DFT results

| Crystal | Space group | Theory | Remark | Result |
|---|---|---|---|---|
| potassium iron oxide (KFeO2) | R3, #146 | r2SCAN+U | - | calculated E_g (direct) 3.08 eV |
| lithium magnesium gold fluoride (LiMg2AuF8) | P1, #1 | HSE | - | calculated energy gap 3.43 eV |
| Cs2Fe2O3F2 | R32, #155 | r²SCAN | - | maximum local magnetic moment 3.50 Bohr magnetons; magnetization 0.00 T; magnetic energy difference ΔE = E_other − E_FM (lowest-energy other order) -420 meV per magnetic atom |
| DyCoO3 | Pnma | r²SCAN | 4f levels left out | calculated E_g (direct) 1.02 eV |
| LiCu2SbS4 | I-42m, #121 | HSE | - | calculated energy gap 1.50 eV |
| KAsTe2 | R-3m, #166 | r2SCAN+rVV10 | - | average volume per atom 31.7 Å³/atom |
| chromium titanium oxide (Cr2TiO6) | P42/mnm, #136 | r2SCAN+U | - | average volume per atom 9.8 Å³/atom |
| Co3RhN | Pm-3m | r²SCAN | - | net spin moment 1.32 μB/atom |